* AgSn3Te4 (space group R-3m): r2SCAN+rVV10 bulk modulus 52 GPa
* BiKO2 (space group C2/c): r2SCAN+rVV10 bulk modulus 38 GPa
* Bi3LaTe6 (space group R3m): r2SCAN+rVV10 bulk modulus 29 GPa
* PbHf3C2 (space group P6_3/mmc): r2SCAN bulk modulus 160 GPa